Calculated properties

Within r2SCAN, ZrNbNi2 (Pm) (remark: doubtful: it includes the strain energy of another functional's geometry) is found to have a formation energy from the elements of -0.26 eV/atom.
Within optB88-vdW, WTiMo2Se8 (Pmm2) is found to have a formation energy from the elements of -0.70 eV/atom.
MgGdCo4 (F-43m) was studied in PET-OMat-S (machine-learned potential) (remark: not the ground state), where its formation energy from the elements equals -0.09 eV/atom.
Within PBE, MgNiO2 (R-3m) is found to have a formation energy from the elements of -1.67 eV/atom.
GaAl2B2As5 (Imm2) was studied in PBEsol, where its formation energy from the elements equals -0.08 eV/atom.
Within PBE, Ni3Cu3Sn2 (Pm) (remark: doubtful: it includes the strain energy of another functional's geometry) is found to have a formation energy from the elements of 0.01 eV/atom.
PdPt3 (Pmmm) was studied in PBEsol, where its formation energy from the elements equals -0.02 eV/atom.
Within LDA, ordered Mg0.5Zn0.5O (P3m1) is found to have a formation energy from the elements of -2.19 eV/atom.
Li2TaOsSe6 (R3) was studied in PBEsol, where its formation energy from the elements equals -0.49 eV/atom.
Within PBE, K2TiWO6 (R3m) is found to have a formation energy from the elements of -2.42 eV/atom.
Within MACE-MPA-0 (machine-learned potential), RbAu3Se2 (P-3m1) is found to have a formation energy from the elements of -0.45 eV/atom.
Cs4CdPb3Br12 (Im-3m) was studied in LDA (remark: doubtful: it includes the strain energy of another functional's geometry), where its formation energy from the elements equals -1.49 eV/atom.
Within PET-OMat-S (machine-learned potential), Sn4SSe5Te2 (P3m1) (remark: doubtful: it includes the strain energy of another functional's geometry) is found to have a formation energy from the elements of -0.24 eV/atom.
Within PBE, TaNb6C7 (R-3m) is found to have a formation energy from the elements of -0.62 eV/atom.
RhAl3 (R-3m) was studied in PET-OMat-S (machine-learned potential), where its formation energy from the elements equals -0.41 eV/atom.
Within MS2, VHI (P63/mmc) (remark: doubtful: it includes the strain energy of another functional's geometry) is found to have a formation energy from the elements of -0.06 eV/atom.
GeZrO4 (P-4m2) was studied in TPSS, where its formation energy from the elements equals -2.35 eV/atom.
Within PET-OMAD-S (machine-learned potential), Sn3S2Se4 (P-3m1) (remark: doubtful: it includes the strain energy of another functional's geometry) is found to have a formation energy from the elements of -0.36 eV/atom.
Within r2SCAN+rVV10+SOC, WSn3Se8 (P-3m1) (remark: doubtful: it includes the strain energy of another functional's geometry) is found to have a formation energy from the elements of -0.32 eV/atom.
Within PBEsol, Sc2InN3 (Immm) (remark: doubtful: it includes the strain energy of another functional's geometry) is found to have a formation energy from the elements of -1.28 eV/atom.
Sr2TaSnO6 (P4/mmm) was studied in r2SCAN (remark: doubtful: it includes the strain energy of another functional's geometry), where its formation energy from the elements equals -2.81 eV/atom.
CdZn3SeTe3 (Pmm2) was studied in MACE-MPA-0 (machine-learned potential), where its formation energy from the elements equals -0.54 eV/atom.
Within PBE, MgMn6Sn6 (P6/mmm) (FM) is found to have a formation energy from the elements of -0.01 eV/atom.
CuIn (P4/mmm) (relaxed from Cmmm) was studied in r2SCAN (remark: doubtful: it includes the strain energy of another functional's geometry), where its formation energy from the elements equals 0.13 eV/atom.